At the DFT (PBE) level, GeHf₂O₆ (C2) shows a m_e* of 0.63 m0. At the PBE+D3(BJ) level, Al₃B₅As₈ (Pm) shows a volume per atom of 16.2 Å3/atom. According to SevenNet-l3i5 (machine-learned potential), ScCu₂InO₄ (C2/m) has a lowest optical phonon frequency at Γ (imaginary shown as negative) of 57.37 cm-1. At the DFT (PBEsol) level, Sr₂HfTiO₆ (Amm2) (under biaxial strain of -1.6% in the (001) plane) (remark: doubtful) shows a m_e* of 2.25 m0. According to EAM (force field), Fe₉CoPd₂ (P4/mmm) (under biaxial strain of +1.5% in the (001) plane) has a strain energy of 2.969 meV per atom and a mean in-plane normal stress in the tension-positive convention of 2.648 GPa. At the DFT (PBEsol) level, InGaAlSb₃ (Imm2) (uniaxial strain ∥ [001]: +1%) shows a volume per atom of 30.8 Å3/atom. According to DFT (PBEsol), WZr2TaSi4 (Pmmm) has a near-Fermi-level density of states (DOS, window half-width ≈ 0.2 eV) of 0.571 states/eV per atom. According to DFT (PBEsol), bismuth arsenide (BiAs) (F-43m) has a near-Fermi-level density of states (DOS, window half-width ≈ 0.2 eV) of 0.467 states/eV per atom and a ΔE (vs. R3m phase) of 316.7 meV per atom.